Calculated properties

- W occupying the Al site at the (211) twin boundary in θ-CuAl2, solute concentration per unit boundary area: 2.71 nm⁻²: DFT (r2SCAN) (remark: may include another fault beside the boundary) nearest-neighbour W–Al spacing (minimum) 2.61 Å, nearest-neighbour W–Cu spacing (minimum) 2.73 Å, tungsten solute charge by Bader partitioning -1.50 e, segregation-induced normal expansion of the grain boundary, relative to the undecorated boundary -0.01 Å